DFT results

* Li on top of BP(110): r²SCAN with HSE06 band edges (remark: this method failed a lab check: a barrier's change between two contacts on one III–V crystal; this method failed a lab check: a barrier's change between two nitrides or other such compounds on Si or Ge) n-SBH 1.15 eV, p-SBH 0.79 eV